First-principles data

We ran GGA-PBE on tetragonal ordered MnCoSb0.5As0.5 [P-4m2] (2 + 2 superlattice) and found that its density is 7.661 g/cm³, its mean distance to the nearest neighbour is 2.439 Å, its lattice constant a is 4.026 Å, its lattice constant c is 11.35 Å, its mean distance from Sb to its 4 nearest neighbours is 2.520 Å and its mean distance from As to its 4 nearest neighbours is 2.409 Å.
We ran DFT-LDA on tetragonal MgLiAs [P4/nmm] (remark: doubtful: it includes the strain energy of another functional's geometry) and found that its formation energy is -0.72 eV/atom.